{"formula": "Al₅InSb₆", "sg": "P3m1", "xc": "r²SCAN", "remark": "doubtful: it includes the strain energy of another functional's geometry", "formation energy [eV atom⁻¹]": -0.26}
{"formula": "CoNiGe2", "sg": "Pmc21", "case": "+0.75% biaxial strain in the (100) plane", "xc": "GGA-PBE", "longest Co–neighbour distance in the first coordination sphere [Å]": 2.890, "strain along the (100) plane normal [%]": -1.187}